Simulation summary

## BaGaAlSe4 [P4/nbm, tetragonal]
DFT-PBEsol results
electron effective mass m*: 0.31 m_0

## silver indium selenide (AgInSe2) [R-3m, rhombohedral]
rMS-RPBEl results
near-Fermi-level density of states (DOS, window half-width ≈ 0.2 eV): 0.302 states/eV per atom
average vF: 3.891 10⁵ m/s

## Si3Ge [Fm-3m, cubic]
DFT-PBEsol results
ΔEf: 0.4 eV/atom

## Zn2ScNO2 [Cmc21]
PBE0 results
frequency of the lowest Γ-point optical mode (negative values denote imaginary frequencies): 124.3 cm-1

## NaLi2Ag3C6 [R32, rhombohedral]
DFT (r2SCAN) results
directionally averaged hole effective mass (harmonic mean): 1.387 m_0
highest Γ-point phonon frequency of the simulation cell: 2013 cm-1
ΔH_mix relative to LiAgC2 (P-6m2) and NaAgC2 (P-6m2): 1.991 meV atom⁻¹

## TiTaMnNi [F-43m, cubic], lattice fixed to that of TiTaMnIr
PBEsol+DMFT results
largest long-lived d-shell local moment in the paramagnetic state: 0.174 μB
largest instantaneous d-shell magnetic moment: 1.867 μB
quasiparticle mass renormalisation: 1.279

## SnGeSi4 [P3m1, trigonal]
PBE0-1/3 results
computed Eg (direct): 2.007 eV

## Rb2AlH5 [P4/mmm], on the lattice of Cs2AlH5
hybrid DFT (HSE06) results
remark: without LO-TO splitting
top zone-centre optical mode: 1465 cm-1

## ZnCu3 [Fm-3m]
MS-PBEl results
near-Fermi-level density of states (DOS, window half-width ≈ 0.2 eV): 0.289 states/eV per atom
average vF: 11.78 10⁵ m/s

## NbOIBr [P1, triclinic]
DFT-PBEsol results
remark: doubtful: it includes the strain energy of another functional's geometry
ΔEf: -1.6 eV/atom

## MnPd3 [Pm-3m], on the lattice of MnNi3
WC results
net spin moment: 0.9 μB/atom

## SrCa2Se3 [P-3m1]
DFT-PBEsol results
volume per atom: 27 Å³/atom

## Ti4IrAu [P4/mmm], on the lattice of Ti4IrCu
DFT (r2SCAN) results
average nearest-neighbor distance: 2.698 Å
avg. NN distance at the Au site (12 neighbors): 2.858 Å

## strontium peroxide (SrO2) [Immm, orthorhombic]
DFT (LDA) results
total-energy difference E − E_C2/c: 21.84 meV atom⁻¹

## MgCuAl [Imma, orthorhombic], at 20 GPa
PET-OMAD-S (machine-learned potential) results
remark: without LO-TO splitting
top zone-centre optical mode: 567 cm-1

## NbTi3C2 [Pm, monoclinic]
hybrid DFT (HSE06) results
computed electronic band gap: 0.0 eV

## ScAu2AgGa2 [P-3m1, trigonal]
AM05 results
volume per atom: 17 Å³/atom

## Ca4TeSBr2 [P2/m, monoclinic]
hybrid DFT (HSE06) results
transverse elastic wave velocity in the polycrystal: 2.275 km s⁻¹
Debye temperature (elastic): 248.4 K

## NaIn3P2Te2 [P-4m2, tetragonal]
DFT-PBEsol results
ΔEf: -0.3 eV/atom

## TiTaN2 [P-3m1, trigonal], lattice fixed to that of HfTaN2
LDA+SOC results
near-Fermi-level density of states (DOS, window half-width ≈ 0.2 eV): 0.609 states/eV per atom
average vF: 3.236 10⁵ m/s

## PtNi5 [P-6m2, hexagonal], lattice fixed to that of CoNi5
DFT (r2SCAN) results
remark: doubtful: the result may have an error that comes from the set-up or the analysis; without LO-TO splitting
top zone-centre optical mode: 301 cm-1

## Sc2AuIn [P4/mmm, tetragonal]
hybrid DFT (HSE06) results
ΔEf: -0.7 eV/atom

## α-SrSiO3 [C2/c], +0.8% biaxial strain in the (100) plane
rigid-ion Morse (force field) results
remark: without LO-TO splitting
top zone-centre optical mode: 1009 cm-1

## As4S7 [P-1]
rVV10 results
remark: doubtful
directionally averaged hole effective mass (harmonic mean): 0.661 m_0